| Crystal | Space group | Method | Remark | Highest optical phonon frequency at Γ [cm^-1] |
|---|---|---|---|---|
| trigonal AgZn₂ | P-3m1, No. 164 | DFT-PBEsol | without LO-TO splitting | 189 |